At the r²SCAN level, zinc impurity at the CSL Σ5 (310)[001] symmetric tilt boundary in fcc copper (area per solute atom of 0.81 nm²) (remark: this method missed its lab check) shows a solute segregation energy to the lowest-energy site from a substitutional site in bulk Cu (negative if bound) of -0.18 eV.